Crystal  Space group  Theory  Result  experiment
rhombohedral CoAgAu5  R3m, #160  GGA-PBEsol  crystal density 16.91 g/cm^3; ⟨dNN⟩ 2.757 angstrom; a-axis length 2.846 angstrom; lattice constant c 48.34 angstrom; average distance from the Au site to its 12 nearest neighbors 2.853 angstrom  -
orthorhombic Re5In  Cmmm, #65  GGA-PBEsol  crystal density 18.90 g/cm^3; ⟨dNN⟩ 2.690 angstrom; a-axis length 3.973 angstrom; cell parameter along the b axis 11.57 angstrom; lattice constant c 3.998 angstrom; average distance from the In site to its 12 nearest neighbors 2.830 angstrom  -
orthorhombic HfV5  Cmmm, #65  GGA-PBEsol  crystal density 8.361 g/cm^3; ⟨dNN⟩ 2.506 angstrom; a-axis length 4.433 angstrom; cell parameter along the b axis 12.72 angstrom; lattice constant c 3.051 angstrom; average distance from the Hf site to its 14 nearest neighbors 2.881 angstrom  -
tetragonal yttrium orthotantalate (YTaO4)  P-4m2, #115  r²SCAN  crystal density 8.086 g/cm^3; ⟨dNN⟩ 2.099 angstrom; a-axis length 3.568 angstrom; lattice constant c 5.384 angstrom; average distance from the Y site to its 4 nearest neighbors 2.177 angstrom  YTaO4 (phase not stated): density 7.5 g/cm³ (Nb-activated phosphor)
ZnInSbSe  R3m  GGA-PBEsol  crystal density 5.494 g/cm^3; ⟨dNN⟩ 2.614 angstrom; a-axis length 4.354 angstrom; lattice constant c 21.04 angstrom; average distance from the Zn site to its 4 nearest neighbors 2.607 angstrom  -
monoclinic Hf2TiTaO8  C2/m, #12  r²SCAN  crystal density 8.277 g/cm^3; ⟨dNN⟩ 2.007 angstrom; a-axis length 9.512 angstrom; cell parameter along the b axis 6.327 angstrom; lattice constant c 4.759 angstrom; angle β between the conventional lattice vectors a and c 90.77 deg  -
MgHgSe2  C2/m  r²SCAN  crystal density 7.114 g/cm^3; ⟨dNN⟩ 2.783 angstrom; a-axis length 13.21 angstrom; cell parameter along the b axis 3.959 angstrom; lattice constant c 6.932 angstrom; angle β between the conventional lattice vectors a and c 99.76 deg  -
orthorhombic ordered Hf1.5Ti0.5Au3  Amm2, #38  r²SCAN  crystal density 15.95 g/cm^3; ⟨dNN⟩ 2.851 angstrom; a-axis length 4.941 angstrom; cell parameter along the b axis 4.942 angstrom; lattice constant c 15.05 angstrom; average distance from the Au site to its 10 nearest neighbors 2.912 angstrom  -
tetragonal Cr2MoCu12  I4/m, #87  GGA-PBEsol  crystal density 8.884 g/cm^3; ⟨dNN⟩ 2.546 angstrom; a-axis length 5.737 angstrom; lattice constant c 10.93 angstrom; average distance from the Cu site to its 12 nearest neighbors 2.568 angstrom  -
Cu2SnO4  C2/m  r²SCAN  crystal density 6.245 g/cm^3; ⟨dNN⟩ 1.918 angstrom; a-axis length 11.25 angstrom; cell parameter along the b axis 3.320 angstrom; lattice constant c 4.764 angstrom; angle β between the conventional lattice vectors a and c 112.2 deg  -
monoclinic YInCl6  C2/m, #12  r2SCAN+D3(BJ)  crystal density 3.065 g/cm^3; ⟨dNN⟩ 2.559 angstrom; a-axis length 12.09 angstrom; cell parameter along the b axis 11.44 angstrom; lattice constant c 6.638 angstrom; angle β between the conventional lattice vectors a and c 100.4 deg  -
tetragonal Pt4Cd3Al  I4/mmm, #139  r²SCAN  crystal density 14.52 g/cm^3; ⟨dNN⟩ 2.765 angstrom; a-axis length 4.172 angstrom; lattice constant c 15.04 angstrom; average distance from the Cd site to its 12 nearest neighbors 2.875 angstrom  -
Ta7Ru  I4/mmm  r²SCAN  crystal density 16.38 g/cm^3; ⟨dNN⟩ 2.804 angstrom; a-axis length 4.606 angstrom; lattice constant c 13.07 angstrom; average first-shell bond length around the Ta site 2.957 angstrom  -
monoclinic Ga6NPAs4  Pm, #6  r²SCAN  crystal density 5.239 g/cm^3; ⟨dNN⟩ 2.271 angstrom; a-axis length 5.379 angstrom; cell parameter along the b axis 3.857 angstrom; lattice constant c 11.66 angstrom; angle β between the conventional lattice vectors a and c 90.04 deg  -
hexagonal YPd2In3  P6/mmm, #191  r²SCAN  crystal density 8.437 g/cm^3; ⟨dNN⟩ 2.861 angstrom; a-axis length 5.762 angstrom; lattice constant c 4.424 angstrom; average distance from the In site to its 8 nearest neighbors 2.824 angstrom  -
tetragonal KScNb2O6  I-42m, #121  r²SCAN  crystal density 5.004 g/cm^3; ⟨dNN⟩ 2.108 angstrom; a-axis length 5.512 angstrom; lattice constant c 7.992 angstrom; average distance from the Sc site to its 4 nearest neighbors 2.189 angstrom  -
triclinic Y4LaIn3O12  P-1, #2  r²SCAN  crystal density 6.218 g/cm^3; ⟨dNN⟩ 2.175 angstrom; a-axis length 5.534 angstrom; cell parameter along the b axis 5.854 angstrom; lattice constant c 8.505 angstrom; average distance from the La site to its 6 nearest neighbors 2.379 angstrom  -
rhombohedral Ga7As5Sb2  R3m, #160  r²SCAN  crystal density 5.362 g/cm^3; ⟨dNN⟩ 2.484 angstrom; a-axis length 4.105 angstrom; lattice constant c 70.41 angstrom; average distance from the Ga site to its 4 nearest neighbors 2.515 angstrom  -
trigonal Co8NiPd  P3m1, #156  GGA-PBEsol  crystal density 9.726 g/cm^3; ⟨dNN⟩ 2.423 angstrom; a-axis length 2.502 angstrom; lattice constant c 20.05 angstrom; average distance from the Pd site to its 12 nearest neighbors 2.570 angstrom  -
orthorhombic CuInSbO4  Imma, #74  r²SCAN  crystal density 6.372 g/cm^3; ⟨dNN⟩ 2.144 angstrom; a-axis length 6.383 angstrom; cell parameter along the b axis 6.557 angstrom; lattice constant c 9.069 angstrom; average first-shell bond length around the O site 2.138 angstrom  -
monoclinic ZnWSe4  C2/c, #15  r2SCAN+rVV10  crystal density 6.248 g/cm^3; ⟨dNN⟩ 2.410 angstrom; a-axis length 7.737 angstrom; cell parameter along the b axis 17.26 angstrom; lattice constant c 5.841 angstrom; angle β between the conventional lattice vectors a and c 129.6 deg  -
tetragonal ZrTaFe2Ir2Ga2  P-4m2, #115  GGA-PBEsol  crystal density 13.17 g/cm^3; ⟨dNN⟩ 2.629 angstrom; a-axis length 4.228 angstrom; lattice constant c 6.404 angstrom; average distance from the Ta site to its 8 nearest neighbors 2.614 angstrom  -
orthorhombic IrCoNi2Al4  Amm2, #38  GGA-PBEsol  crystal density 8.177 g/cm^3; ⟨dNN⟩ 2.484 angstrom; a-axis length 2.880 angstrom; cell parameter along the b axis 5.692 angstrom; lattice constant c 11.80 angstrom; average distance from the Ir site to its 14 nearest neighbors 2.700 angstrom  -
tetragonal Sc2AgCu2  I4/mmm, #139  r²SCAN  crystal density 6.383 g/cm^3; ⟨dNN⟩ 2.712 angstrom; average distance from the Ag site to its 14 nearest neighbors 3.095 angstrom  -